First-principles data

Q: What does optB86b-vdW give for the (110) tetragonal Hf2VPt surface (P4/mmm) (thickness t = 6.9 Å)?
A: The net magnetization is 0.58 μB/atom.

Task: estimate the N12 result for tetragonal NdIrP (I4_1md).
Answer: net magnetization 1.08 μB/atom

Task: estimate the vdW-DF2 result for the (100) tetragonal CaNiO3 surface (I4/mcm) (thickness t = 5.0 Å).
Answer: net magnetization 0.00 μB/atom

Task: estimate the DFT-PBEsol result for the (110) surface of MnBiO4 (I41/amd) (5.1 Å film).
Answer: net magnetization 0.33 μB/atom

Task: estimate the r²SCAN+rVV10 result for the (11-20) rhombohedral FeNi6 surface (R-3) (thickness t = 9.8 Å).
Answer: net magnetization 1.07 μB/atom

Q: What does DFT (LDA) give for a (100)-cut slab of YMnSiN (about 7 Å thick, orientation given in the ordered crystal's axes, with cobalt in place of the outermost manganese)?
A: The net magnetization is 0.27 μB/atom.

Q: What does DFT-PBEsol give for the (110) cubic ZrMnRh2 surface (Fm-3m) (thickness t = 4.4 Å)?
A: The net magnetization is 1.08 μB/atom.

Task: estimate the DFT-r2SCAN result for monoclinic FePt3Au2 (C2/m).
Answer: net magnetization 0.69 μB/atom

Task: estimate the HSE03 result for tetragonal Gd2Au2Sn (P4/mbm).
Answer: net magnetization 2.90 μB/atom

Q: What does DFT-HSE06 give for orthorhombic CdNiF4 (Cmmm)?
A: The net magnetization is 0.33 μB/atom.

Q: What does DFT-r2SCAN give for tetragonal NpNi2Ge2 (I4/mmm) (remark: not the ground state)?
A: The net magnetization is 0.88 μB/atom.

Task: estimate the DFT-HSE06 result for orthorhombic Ag2FeSnS4 (Pmn2_1) (remark: not the ground state).
Answer: net magnetization 0.50 μB/atom

Task: estimate the DFT-r2SCAN result for monoclinic Pd2Ni (C2/m).
Answer: net magnetization 0.50 μB/atom

Q: What does SOGGA give for the (10-10) trigonal U4ReOsAl6 surface (P-3m1) (thickness t = 13.6 Å) (remark: doubtful: the cells may differ in a second way, such as a distortion that only some of them made, so their differences needn't come from the stated change)?
A: The net magnetization is 0.20 μB/atom.

Task: estimate the DFT-r2SCAN result for a (11-20)-cut slab of Rh2CoAl (roughly 8 Å in thickness, outermost Al sites occupied by Ga).
Answer: net magnetization 0.60 μB/atom

Q: What does r²SCAN+rVV10 give for a two-dimensional (2D) nanosheet of tetragonal FeWO4Cl (P4/nmm) (2-layer) (remark: not the ground state)?
A: The net magnetization is 0.71 μB/atom.

Task: estimate the r²SCAN+D3(BJ) result for the (100) orthorhombic CdVO3 surface (Pnma) (thickness t = 14.3 Å).
Answer: net magnetization 0.20 μB/atom

Q: What does DFT-HSE06 give for the (001) orthorhombic MnCoGe surface (thickness t = 14.0 Å)?
A: The net magnetization is 1.52 μB/atom.

Task: estimate the DFT-PBEsol result for the (101) tetragonal VFe2Pt3 surface (P4/mmm) (thickness t = 10.5 Å).
Answer: net magnetization 1.08 μB/atom

Q: What does DFT-r2SCAN give for the (110) surface of CoCu2 (P2/m) (8.5 Å film)?
A: The net magnetization is 0.63 μB/atom.

Task: estimate the SCAN+rVV10 result for GdAlH6 (R-3m).
Answer: net magnetization 0.88 μB/atom

Task: estimate the HISS result for the (10-10) surface of MnPdS2 (R-3m) (5.4 Å film).
Answer: net magnetization 0.78 μB/atom

Q: What does DFT-PBEsol give for the (101) tetragonal MnFe2Ni3 surface (P4/mmm) (thickness t = 9.5 Å)?
A: The net magnetization is 1.55 μB/atom.

Q: What does r²SCAN+SOC give for MnPtNi4 (P2/m)?
A: The net magnetization is 1.15 μB/atom.

Task: estimate the DFT-r2SCAN result for the (10-10) trigonal Sc3Ir2Co surface (P-3m1) (thickness t = 3.9 Å).
Answer: net magnetization 0.34 μB/atom

Q: What does DFT-HSE06 give for monoclinic PtNi2 (C2/m) (remark: doubtful: the run may have ended in a false, metastable or unconverged electronic or spin state)?
A: The net magnetization is 0.78 μB/atom.

Task: estimate the DFT-PBEsol result for the (11-20) trigonal Ni7Cu2 surface (P-31m) (thickness t = 6.4 Å).
Answer: net magnetization 0.47 μB/atom

Q: What does DFT-HSE06 give for the (110) tetragonal Ti5Zn4Al surface (P4/mmm) (thickness t = 4.0 Å)?
A: The net magnetization is 0.62 μB/atom.

Q: What does DFT-HSE06 give for cubic La6AlCrO2 (Fm-3m)?
A: The net magnetization is 0.43 μB/atom.

Q: What does DFT-PBEsol give for hexagonal Pt5Ni (P-62m)?
A: The net magnetization is 0.34 μB/atom.

Task: estimate the LDA+U+SOC result for Ag2MnSiS4 (I-42m).
Answer: net magnetization 0.62 μB/atom

Q: What does DFT-r2SCAN give for rhombohedral RbTbS2 (R-3m)?
A: The net magnetization is 1.50 μB/atom.